DFT results

[DFT (PBEsol)] (110) Heusler VMn2Al surface in Fm-3m, no. 225, 4.1 Å slab (remark: doubtful): average distance from each atom to its closest neighbor = 2.341 Å, geometric slab thickness excluding atomic radii = 2.705 Å, minimum distance between any two atoms = 2.285 Å
[DFT (PBEsol)] ZnSiO3 in R32, no. 155, silicon-site aluminum, 1 of 8 replaced (remark: doubtful): total spin magnetic moment of the cell = 0.176 Bohr magnetons, largest local spin magnetic moment μ_spin = 0.014 Bohr magnetons
[SevenNet-l3i5+D3(BJ) (machine-learned potential)] (100) ordered Mg0.8Zn0.2O surface in C2/m, no. 12, 4.3 Å slab: E_surf = 3.26 J m⁻²
[r2SCAN meta-GGA] ordered PbTe0.75S0.25 in Pm-3m, no. 221: volume per atom = 32.9 Å^3/atom